hybrid DFT (HSE06) predicts that interstitial Ti in α-germanium (most stable geometry for each charge state) has a (+1/+2) CTL above the VBM of 0.17 eV, a pressure dependence of the (+2/+1) level above E_V, d(E_T − E_V)/dP of -22 meV/GPa and a pressure coefficient of E_C − ε(+2/+1) of 72 meV/GPa. HSE06 on r²SCAN geometries predicts that an O atom (bonded to 2 Ga and 2 Zn; 2.67 Å from the defect) at interstitial H (charge -1; as a hydroxyl; nearest metals Ga at 2.4 Å, Ga at 2.6 Å, Zn at 2.9 Å, In at 2.9 Å and Zn at 3.0 Å) in amorphous-phase InGaZnO4 (remark: such values missed their lab check; a learned potential made the glass; it may ionize in a larger cell; metals trap two of the electrons, and in HSE06 such forms are almost never as stable as charge +1; includes a lasting rearrangement of the glass) has a ¹⁷O quadrupole coupling constant (C_Q) of -3.34 MHz.